First-principles data

Calculations on a sheet of CrSCl [Pmmn] (2 layers) with rVV10 yield an ionisation energy of 6.3 eV.